First-principles data

Compound & Space group & Theory & Mean Bader effective charge Q$_{B}$ of Mg [e] & Mean Bader effective charge Q$_{B}$ of Al [e] \\
\hline
Mg2Al & Cmcm & r²SCAN & 1.34 & -2.69 \\